Calculated properties

α-cristobalite SiO2(101) slab terminated by 2.4 Me3SiO and 2.4 OH groups per nm² of surface, C atom (in a molecule with no bond to the surface; bonded to H and 2 C; one of 5 alike) of intact adsorbed SiPh(OMe)3, areal coverage of 0.61 per square nanometer | PBEsol ΔSCF on r2SCAN+rVV10 geometries (remark: not checked against measurements; one of several forms of this termination) | core-level C 1s binding-energy shift (relative to C bonded to H and 2 C in gaseous SiPh(OMe)3, a mean over 5 such atoms): -0.19 eV
clean m-HfO2(001), C atom (bonded to 3 H and C; one of 3 alike) of intact adsorbed GaEt3, areal coverage of 0.95 per square nanometer | PBEsol ΔSCF on r2SCAN+rVV10 geometries (remark: not checked against measurements; the surface is metastable, as it has a lower form) | ΔBE(C 1s) vs. C bonded to 3 H and C in GaEt3(g): -0.56 eV